DFT results

With r2SCAN+rVV10, we obtain for BaFeRhAs2(100) in I-4m2, No. 119 (4.0 Å film) a highest spin magnetic moment among all atomic sites of 2.734 Bohr magnetons.
With HSE03, we obtain for the (10-10) surface of FePt5 in P-62m (4.1 Å film) a density of states within about 0.2 eV of the Fermi energy of 0.560 states/eV per atom and a highest spin magnetic moment among all atomic sites of 3.710 Bohr magnetons.